AlHBr2 on Al-terminated Al3Ta(110) | rev-vdW-DF2 (remark: this method missed its lab check on binding energies) | ΔG of adsorption at 200 °C and a pressure of 10 Pa, harmonic adsorbate model: -1.00 eV | ΔG of adsorption at 300 °C and a pressure of 10 Pa, harmonic adsorbate model: -0.73 eV | ΔG of adsorption at 400 °C and a pressure of 10 Pa, harmonic adsorbate model: -0.47 eV